Calculated properties

Within DFT (PBEsol), the (010) surface plane of ZrWSi2 (Pmc2_1, No. 26) (5.0 Å thin film) is found to have a surface energy σ of 2.1 J m⁻².
Within DFT (PBEsol), the (110) surface plane of rock-salt HfN (Fm-3m, No. 225) (6.4 Å thin film) is found to have a surface energy σ of 3.1 J m⁻².
Within DFT (PBEsol), the (010) surface of Nb2Se3 (P21/m) (3.4 Å film) (remark: doubtful: it includes the strain energy of another functional's geometry) is found to have a surface energy σ of 0.8 J m⁻².
Within PET-MAD-S 1.6 (machine-learned potential), the (11-20) surface of CdHgS2 (P3m1) (4.1 Å film) is found to have a surface energy σ of 0.3 J m⁻².
The (100) surface of MgZnO2 (Ama2) (11.5 Å film) was studied in rigid-ion Morse (force field), where its surface energy σ equals 1.3 J m⁻².
The (001) surface plane of tetragonal MoSi2 (11.7 Å thin film) was studied in rVV10 (remark: doubtful: it includes the strain energy of another functional's geometry), where its surface energy σ equals 2.4 J m⁻².
The (001) surface plane of Mo2WSi6 (C222, No. 21) (19.7 Å thin film) was studied in DFT (PBE) (remark: doubtful: it includes the strain energy of another functional's geometry), where its surface energy σ equals 1.9 J m⁻².
The (100) surface of W2Mo3 (C2/m) (12.8 Å film) was studied in PET-MAD-S 1.6 (machine-learned potential), where its surface energy σ equals 3.3 J m⁻².
Within revPBE, the (010) surface plane of PtHfSi (Pnma, No. 62) (7.7 Å thin film) (remark: doubtful: it includes the strain energy of another functional's geometry) is found to have a surface energy σ of 2.1 J m⁻².
The (110) surface plane of half-Heusler SnPtZr (6.8 Å thin film) was studied in r2SCAN meta-GGA, where its surface energy σ equals 1.9 J m⁻².
Within DFT (PBE), the (110) surface plane of AuPd (P4/nmm, No. 129) (4.0 Å thin film) is found to have a surface energy σ of 1.3 J m⁻².
Within DFT (PBE), the (010) surface of WGeSi (Cmmm) (4.0 Å film) is found to have a surface energy σ of 1.8 J m⁻².
When TiO2 (rutile, P42/mnm) is measured, the mean surface energy is 2.2 J/m² (calorimetry). Within Buckingham (force field), the (100) surface of TiO2(B) (C2/m) (17.6 Å film) is found to have a surface energy σ of 1.2 J m⁻².
Within PET-OMat-S (machine-learned potential), the (010) surface plane of ZrHfN2 (C2/m, No. 12) (6.4 Å thin film) is found to have a surface energy σ of 1.9 J m⁻².
Within DFT (PBE), the (100) surface plane of Co3PtPd2O6 (C2/m, No. 12) (14.7 Å thin film) (remark: doubtful: it includes the strain energy of another functional's geometry) is found to have a surface energy σ of 1.6 J m⁻².
In experiments on Co (Fm-3m), the mean surface energy is 1.95 J/m² (solid at melting point). The (111) surface plane of Co (Fm-3m, No. 225) (16.0 Å thin film) was studied in DFT-LDA (remark: doubtful: it includes the strain energy of another functional's geometry), where its surface energy σ equals 2.6 J m⁻².
Within DFT (PBEsol), the (010) surface plane of SnGeTe2 (Cm, No. 8) (8.6 Å thin film) is found to have a surface energy σ of 0.3 J m⁻².
Within PET-OMat-S (machine-learned potential), the (11-20) surface plane of FeBiO3 (R3c, No. 161) (5.5 Å thin film) (remark: not the ground state) is found to have a surface energy σ of 0.7 J m⁻².
Within DFT (PBE), the (10-10) surface plane of AgCo (R-3m, No. 166) (6.3 Å thin film) is found to have a surface energy σ of 1.0 J m⁻².
Within DFT (PBEsol), the (100) surface of NbMo2 (Fmmm) (4.8 Å film) is found to have a surface energy σ of 3.4 J m⁻².
The (11-20) surface plane of MoTaCN (P-6m2, No. 187) (7.2 Å thin film) was studied in r2SCAN meta-GGA, where its surface energy σ equals 1.3 J m⁻².
Within DFT-LDA, the (110) surface plane of zinc-blende NbN (F-43m, No. 216) (16.8 Å thin film) (remark: doubtful: it includes the strain energy of another functional's geometry) is found to have a surface energy σ of 0.9 J m⁻².
Within DFT (PBE), the (010) surface plane of In3AsSb2 (Imm2, No. 44) (20.7 Å thin film) is found to have a surface energy σ of 0.4 J m⁻².
The (100) surface plane of Al4GaAs5 (Imm2, No. 44) (4.0 Å thin film) was studied in MACE-MPA-0 (machine-learned potential), where its surface energy σ equals 0.6 J m⁻².